DFT results

1. Ir (#225), substrate-free layer, 0.67 nm thick, parallel to the (111) plane, 3-atomic-layer slab, ordered O adsorption on the top side at a coverage of 7.8 × 10¹⁴ atoms/cm², conduction along [101̄] at 300 K: PBEsol on rescaled r2SCAN geometries (remark: not checked against measurements; functionals differ widely on its moments) ballistic Landauer conductance per width 13.7 G₀/nm, specific ballistic conductance G_b/A 1.60 ×10¹⁵ S/m², (G_bal/A)/(G_bal/A)_bulk 0.783, relative conductivity σ/σ_bulk (constant-τ approximation, same τ for both) 0.471, fraction of the adsorbate-free film's ballistic conductance along the same lattice direction 0.750
2. AlIr (#221), substrate-free layer, 1.06 nm thick, parallel to the (110) plane, 5-atomic-layer slab, ordered F adsorption on the top side at a coverage of 7.9 × 10¹⁴ atoms/cm², conduction along [11̄0] at 300 K: PBEsol + non-self-consistent spin-orbit coupling on rescaled r2SCAN geometries (remark: not checked against measurements) G_ball/W (ΔE_F = -0.2 eV) 5.37 G₀/nm, G_ball/W (ΔE_F = -0.1 eV) 5.11 G₀/nm, G_ball/W (ΔE_F = +0.1 eV) 4.47 G₀/nm, G_ball/W (ΔE_F = +0.2 eV) 3.90 G₀/nm
3. W (#229), substrate-free layer, 3.02 nm thick, parallel to the (111) plane, at 300 K, for charge transport in the [101̄] direction in a slab of 33 atomic planes: RPBE on rescaled r2SCAN geometries (remark: not checked against measurements) G_ball/W (ΔE_F = -0.2 eV) 19.3 G₀/nm, G_ball/W (ΔE_F = -0.1 eV) 17.2 G₀/nm, G_ball/W (ΔE_F = +0.1 eV) 17.5 G₀/nm, G_ball/W (ΔE_F = +0.2 eV) 19.2 G₀/nm
4. AlPt (#198), substrate-free layer, 0.69 nm thick, parallel to the (110) plane, 12 atomic planes, both surfaces ending in Al 0.65 Å above the adjacent Al/Pt plane as cut, [11̄0] transport direction, at 300 K: PBEsol on rescaled r2SCAN geometries (remark: not checked against measurements) G_ball/W (ΔE_F = -0.2 eV) 5.02 G₀/nm, G_ball/W (ΔE_F = -0.1 eV) 4.41 G₀/nm, G_ball/W (ΔE_F = +0.1 eV) 4.82 G₀/nm, G_ball/W (ΔE_F = +0.2 eV) 4.51 G₀/nm
5. Os (#194), substrate-free layer, 1.19 nm thick, parallel to the (101̄0) plane, 10-atomic-layer slab, Os termination on both sides, each cut 0.79 Å above the adjacent layer, 300 K, current ∥ [12̄10]: PBEsol + non-self-consistent spin-orbit coupling on rescaled r2SCAN geometries (remark: not checked against measurements; functionals differ widely on its moments) G_ball/W (ΔE_F = -0.2 eV) 17.8 G₀/nm, G_ball/W (ΔE_F = -0.1 eV) 18.4 G₀/nm, G_ball/W (ΔE_F = +0.1 eV) 18.2 G₀/nm, G_ball/W (ΔE_F = +0.2 eV) 18.4 G₀/nm
6. Pd₂Si (#189), substrate-free layer, 0.55 nm thick, parallel to the (0001) plane, 3 atomic planes, Pd/Si termination top and bottom, bulk-truncated distance to the next Pd/Si layer 1.75 Å, 300 K, I ∥ [11̄00]: PBEsol on rescaled r2SCAN geometries (remark: not checked against measurements) ballistic Landauer conductance per width 5.05 G₀/nm, specific ballistic conductance G_b/A 0.722 ×10¹⁵ S/m², (G_bal/A)/(G_bal/A)_bulk 2.09, relative conductivity σ/σ_bulk (constant-τ approximation, same τ for both) 1.35
7. MoSi₂ (#139), substrate-free layer, 1.13 nm thick, parallel to the (110) plane, at 300 K, for charge transport in the [11̄1̄] direction in a slab of 5 atomic planes: PBEsol + non-self-consistent spin-orbit coupling on rescaled r2SCAN geometries (remark: not checked against measurements) ballistic Landauer conductance per width 4.82 G₀/nm, specific ballistic conductance G_b/A 0.331 ×10¹⁵ S/m², (G_bal/A)/(G_bal/A)_bulk 2.13, relative conductivity σ/σ_bulk (constant-τ approximation, same τ for both) 1.39
8. NbAs (I41md), free-standing 0.69 nm thick (100) film, 4 atomic layers, with 2.4 H atoms/nm² adsorbed in an ordered layer on the top face, 300 K, current along [010]: PBEsol on rescaled r2SCAN geometries (remark: not checked against measurements; a slightly lower magnetic state may exist) ballistic Landauer conductance per width 3.46 G₀/nm, specific ballistic conductance G_b/A 0.389 ×10¹⁵ S/m², (G_bal/A)/(G_bal/A)_bulk 7.17, relative conductivity σ/σ_bulk (constant-τ approximation, same τ for both) 3.27
9. AlRh (#221), substrate-free layer, 2.32 nm thick, parallel to the (110) plane, at 300 K, for charge transport in the [001] direction in a slab of 11 atomic planes: PBEsol on rescaled r2SCAN geometries (remark: not checked against measurements) G_ball/W (ΔE_F = -0.2 eV) 14.5 G₀/nm, G_ball/W (ΔE_F = -0.1 eV) 15.3 G₀/nm, G_ball/W (ΔE_F = +0.1 eV) 15.9 G₀/nm, G_ball/W (ΔE_F = +0.2 eV) 16.3 G₀/nm
10. Ta (#229), substrate-free layer, 0.48 nm thick, parallel to the (111) plane, at 300 K, for charge transport in the [12̄1] direction in a slab of 5 atomic planes: PBEsol on rescaled r2SCAN geometries (remark: not checked against measurements; functionals differ widely on its moments) ballistic Landauer conductance per width 5.14 G₀/nm, specific ballistic conductance G_b/A 0.840 ×10¹⁵ S/m², (G_bal/A)/(G_bal/A)_bulk 0.465, relative conductivity σ/σ_bulk (constant-τ approximation, same τ for both) 0.271
11. TiSi₂ (#70), substrate-free layer, 1.7 nm thick, parallel to the (001) plane, a < b < c setting, 8 atomic planes, 300 K, I ∥ [11̄0]: r2SCAN (remark: not checked against measurements) G_ball/W (ΔE_F = -0.2 eV) 10.0 G₀/nm, G_ball/W (ΔE_F = -0.1 eV) 10.0 G₀/nm, G_ball/W (ΔE_F = +0.1 eV) 11.8 G₀/nm, G_ball/W (ΔE_F = +0.2 eV) 12.9 G₀/nm
12. Ag (#225), substrate-free layer, 0.62 nm thick, parallel to the (100) plane, at 300 K, for charge transport in the [011] direction in a slab of 3 atomic planes: PBEsol on rescaled r2SCAN geometries (remark: not checked against measurements) ballistic Landauer conductance per width 7.62 G₀/nm, specific ballistic conductance G_b/A 0.971 ×10¹⁵ S/m², (G_bal/A)/(G_bal/A)_bulk 1.05, relative conductivity σ/σ_bulk (constant-τ approximation, same τ for both) 0.951
13. TaP (I41md), free-standing 0.66 nm thick (100) film, 4 atomic layers, 300 K, current along [010]: RPBE on rescaled r2SCAN geometries (remark: not checked against measurements) G_ball/W (ΔE_F = -0.2 eV) 3.54 G₀/nm, G_ball/W (ΔE_F = -0.1 eV) 2.93 G₀/nm, G_ball/W (ΔE_F = +0.1 eV) 2.71 G₀/nm, G_ball/W (ΔE_F = +0.2 eV) 3.58 G₀/nm
14. TiN (#225), substrate-free layer, 1.2 nm thick, parallel to the (110) plane, at 300 K, for charge transport in the [11̄0] direction in a slab of 8 atomic planes: RPBE on rescaled r2SCAN geometries (remark: not checked against measurements) G_ball/W (ΔE_F = -0.2 eV) 11.7 G₀/nm, G_ball/W (ΔE_F = -0.1 eV) 12.0 G₀/nm, G_ball/W (ΔE_F = +0.1 eV) 11.6 G₀/nm, G_ball/W (ΔE_F = +0.2 eV) 12.3 G₀/nm
15. WC (P-6m2), free-standing 0.43 nm thick (0001) film, 3 atomic layers, both faces W-terminated, 300 K, current along [1-100]: RPBE on rescaled r2SCAN geometries (remark: not checked against measurements; very sensitive to the Fermi level) ballistic Landauer conductance per width 2.95 G₀/nm, specific ballistic conductance G_b/A 0.532 ×10¹⁵ S/m², (G_bal/A)/(G_bal/A)_bulk 1.94, relative conductivity σ/σ_bulk (constant-τ approximation, same τ for both) 2.24
16. Au (#225), substrate-free layer, 0.44 nm thick, parallel to the (110) plane, at 300 K, for charge transport in the [11̄0] direction in a slab of 3 atomic planes: PBEsol on rescaled r2SCAN geometries (remark: not checked against measurements) ballistic Landauer conductance per width 5.77 G₀/nm, specific ballistic conductance G_b/A 1.03 ×10¹⁵ S/m², (G_bal/A)/(G_bal/A)_bulk 1.12, relative conductivity σ/σ_bulk (constant-τ approximation, same τ for both) 1.07